amorphous InGaZnO$_{4}$ (a-InGaZnO$_{4}$), O atom (of a hydroxyl; neighbours Zn at 1.93 Å (which has 4 O), In at 2.13 Å (6 O), Zn at 2.17 Å (5 O); H at 0.979 Å; 0.98 Å from the defect) at interstitial H (charge +1; as a hydroxyl; nearest metals Zn at 2.2 Å, Zn at 2.4 Å, In at 2.5 Å, Ga at 2.7 Å and Ga at 2.8 Å), broadened by 1 eV, energy scale aligned to the experimental peak of ZnO by LAK with a full core hole on r²SCAN geometries (remark: such values missed their lab check; a learned potential made the glass) → onset of the O K-edge absorption (where the cross-section reaches 0.25 Mb) 533.93 eV, centroid of the O K-edge absorption (over 528 to 548 eV) 539.62 eV, peak energy of the O K-edge absorption (the only peak) 538.7 eV